r2SCAN+U predicts that CuCoP$_{2}$O$_{7}$ [P1] has a formation enthalpy of -2.00 eV/atom.

r2SCAN gives fluorite-type ytterbium dihydride a formation enthalpy of -0.71 eV/atom. Experiment gives YbH2 (Pnma) a formation enthalpy of -43.3 kcal/mol (from dissociation pressures).

r2SCAN predicts that In7RhGeO8 [F-43m] has a formation enthalpy of -1.54 eV/atom.

r2SCAN gives MoMn$_{2}$P$_{12}$ [C2/c] a formation enthalpy of -0.35 eV/atom.